First-principles data

Cu2Br3Cl [Pm] / PBEsol+D3(BJ) / DOS within ~0.2 eV of EF 0.741 states/eV per atom / spin polarization near EF -3.50 % / largest atomic spin magnetic moment 0.184 Bohr magnetons
N1 O1 P1 [I2₁2₁2₁], +1.6% strain applied along the [100] axis / r²SCAN / calculated E_gap 5.86 eV
As2 Ru2 Sr1 [I4/mmm] / WC / DOS within ~0.2 eV of EF 0.337 states/eV per atom
Co5 Ni1 [P4/mmm] / MEAM (force field) (remark: without LO-TO splitting) / ω_max(Γ) 287 cm⁻¹
As1 Nb1 S1 [Immm], using the NbPS cell parameters / r²SCAN / mean nearest-neighbour distance 2.454 Å / mean As-site bond distance (CN = 6) 2.547 Å
Bi2 Se2 Sn1 Te2 [R3m], (0001)-plane biaxial strain: +0.8% / GFN1-xTB (tight binding) / strain energy 0.660 meV per atom / average of the two in-plane principal stresses (tension taken as positive) 0.506 GPa
Ti3AuN [Pm-3m], +3% biaxial strain in the (001) plane, other dimensions held / LDA / magnetization M 0.00 Bohr magnetons per atom
Mo1 Si1 Ta1 [P6̄2m] / PET-OMAD-S (machine-learned potential) / elastic stiffness coefficient c44 130.3 GPa / νH 0.278 / polycrystalline longitudinal sound velocity 5.776 km s⁻¹ / polycrystalline shear wave velocity 3.201 km s⁻¹ / Debye temperature from elastic wave velocities 430.2 K
Mn1 Ru1 Zn4 [P4/mmm] / HSEsol (remark: doubtful: it relaxed to a cell whose proportions differ from the given one's by over 8%) / DOS within ~0.2 eV of EF 0.309 states/eV per atom / spin polarization near EF -23.38 % / largest atomic spin magnetic moment 4.338 Bohr magnetons
Al2 Cd1 S4 [I4̄], using the CdAl₂Se₄ cell parameters / vdW-DF-cx / calculated E_gap 2.24 eV; vs experiment: unstrained Al2 Cd1 S4 (tetragonal, I-4): band gap = 4.2 eV (approximate)
As7 Ge4 N1 [R3] / r²SCAN / DOS within ~0.4 eV of EF 0.350 states/eV per atom
C1 Si1 Sn1 Ta1 [R3m] / PET-OMat-S (machine-learned potential) / minimum optical phonon frequency ω_min at the Γ point (imaginary modes negative) 57.34 cm⁻¹
ordered TiIn₀.₅Ga₀.₅ [P4/mmm] / r²SCAN / ab-plane electron-phonon resistivity at 300 K 12.62 micro-ohm cm / phonon-limited resistivity along the c axis at 300 K 60.12 micro-ohm cm / e-ph coupling constant 0.235 / mean free path le of conduction electrons at 300 K 8.193 nm
B2 Re1 [R3̄m], (101̄0) biaxial strain, ε∥ = +1.6%, ε⊥ = 0 / GGA-PBEsol (remark: without LO-TO splitting) / ω_max(Γ) 852 cm⁻¹
Si1 Ta1 [Pnma], +0.5% strain applied along the [001] axis / SevenNet-0 (machine-learned potential) / mean atomic volume 15.4 Å3/atom
Ga1 Ge1 Mn1 [P4/nmm] / vdW-DF / DOS within ~0.2 eV of EF 0.539 states/eV per atom / spin polarization near EF 31.58 % / largest atomic spin magnetic moment 2.603 Bohr magnetons; vs experiment: ordered moment = 1.66 μB (Cu2Sb type, for Mn, M(I) site)